DFT results

At the DFT-r2SCAN level, YMgSn [#189] shows an avg. Bader vol. (Y) of 19.2 Å^3, an avg. Bader vol. (Mg) of 8.2 Å^3 and an avg. Bader vol. (Sn) of 49.0 Å^3.
At the DFT-r2SCAN level, CaLa₂YRu [#123] shows an avg. Bader vol. (Ca) of 24.9 Å^3, an avg. Bader vol. (La) of 35.3 Å^3, an avg. Bader vol. (Y) of 37.5 Å^3 and an avg. Bader vol. (Ru) of 39.0 Å^3.
According to DFT-r2SCAN, ZrSn3F10 [Cmcm] has an avg. Bader vol. (Zr) of 9.4 Å^3, an avg. Bader vol. (Sn) of 20.6 Å^3 and an avg. Bader vol. (F) of 13.7 Å^3.
According to DFT-r2SCAN, Ca₄Hg₃Sb [#139] has an avg. Bader vol. (Ca) of 15.1 Å^3, an avg. Bader vol. (Hg) of 37.2 Å^3 and an avg. Bader vol. (Sb) of 45.4 Å^3.